* Cd$_4$S$_3$Se$_2$Zn in P1, no. 1: Stillinger-Weber (force field) transverse speed of sound in a polycrystal 2.670 km/s, elastic Debye temperature 302.4 K
* AgBaGa$_3$Hg in P6$_3$/mmc, no. 194: PBEsol transverse speed of sound in a polycrystal 1.806 km/s, elastic Debye temperature 214.6 K
* AlAs$_2$Ga$_3$NP in Cm, no. 8: PET-MAD-S 1.6 (machine-learned potential) transverse speed of sound in a polycrystal 3.364 km/s, elastic Debye temperature 418.8 K
* C$_2$Hf$_3$P$_2$Zr$_3$ in Cm, no. 8: PET-OMAD-S (machine-learned potential) transverse speed of sound in a polycrystal 3.310 km/s, elastic Debye temperature 434.8 K
* HfZr3Ta2W2Si4 in Pm: MACE-MPA-0 (machine-learned potential) transverse speed of sound in a polycrystal 3.214 km/s, elastic Debye temperature 411.8 K
* Ca$_5$MgS$_5$Te in Cm, no. 8: SevenNet-l3i5 (machine-learned potential) transverse speed of sound in a polycrystal 2.957 km/s, elastic Debye temperature 338.7 K
* Ir$_3$RhRu$_2$Zr$_2$ in Fmmm, no. 69: MACE-MPA-0 (machine-learned potential) transverse speed of sound in a polycrystal 2.896 km/s, elastic Debye temperature 383.4 K
* BHf$_2$N$_4$Zr$_3$ in C2/m, no. 12: PET-MAD-S 1.6 (machine-learned potential) transverse speed of sound in a polycrystal 4.053 km/s, elastic Debye temperature 575.3 K
* C$_6$HfSi$_4$Zr in Cm, no. 8: r²SCAN transverse speed of sound in a polycrystal 3.835 km/s, elastic Debye temperature 557.7 K
* BaO$_6$PbZr$_2$ in R3, no. 146: SevenNet-l3i5 (machine-learned potential) transverse speed of sound in a polycrystal 2.187 km/s, elastic Debye temperature 285.1 K
* Al$_6$AsN$_5$ in P31m, no. 157: PET-OMAD-S (machine-learned potential) transverse speed of sound in a polycrystal 4.996 km/s, elastic Debye temperature 723.7 K
* Bi$_4$HfNbSi$_4$Zr$_2$ in I4mm, no. 107: PET-OMAD-S (machine-learned potential) transverse speed of sound in a polycrystal 2.666 km/s, elastic Debye temperature 321.8 K
* Co$_3$NiRh$_2$ in P3m1, no. 156: PBEsol transverse speed of sound in a polycrystal 3.338 km/s, elastic Debye temperature 489.1 K
* AgCu$_3$Ge$_2$S$_6$ in P1, no. 1: PET-OMAD-S (machine-learned potential) transverse speed of sound in a polycrystal 2.285 km/s, elastic Debye temperature 288.0 K
* CaCl$_8$SrZn$_2$ in I$\bar{4}$, no. 82: SevenNet-0 (machine-learned potential) transverse speed of sound in a polycrystal 2.020 km/s, elastic Debye temperature 229.6 K
* Cd$_3$MgSe$_3$Te in R3m, no. 160: r²SCAN transverse speed of sound in a polycrystal 1.731 km/s, elastic Debye temperature 187.1 K
* Y2Ag2Te3S in Cm: r²SCAN transverse speed of sound in a polycrystal 1.982 km/s, elastic Debye temperature 217.7 K
* TaMoRhCo in Fmmm: PET-OMat-S (machine-learned potential) transverse speed of sound in a polycrystal 2.300 km/s, elastic Debye temperature 317.0 K
* CsRb3Pd2H8 in P-4: PBEsol transverse speed of sound in a polycrystal 1.331 km/s, elastic Debye temperature 160.6 K
* Al$_5$CaGaIr in P4mm, no. 99: SevenNet-0 (machine-learned potential) transverse speed of sound in a polycrystal 2.098 km/s, elastic Debye temperature 262.9 K
* AgAl$_4$Co$_2$Cu$_3$ in Amm2, no. 38: EAM (force field) transverse speed of sound in a polycrystal 2.446 km/s, elastic Debye temperature 337.4 K
* Rb2KAg3C6 in C2/m: r²SCAN transverse speed of sound in a polycrystal 2.087 km/s, elastic Debye temperature 234.7 K
* CaCo$_4$LaP$_4$ in P4/mmm, no. 123: PBEsol transverse speed of sound in a polycrystal 3.405 km/s, elastic Debye temperature 462.6 K
* CrFe$_{10}$V$_3$ in Amm2, no. 38: MACE-MPA-0 (machine-learned potential) transverse speed of sound in a polycrystal 3.424 km/s, elastic Debye temperature 495.4 K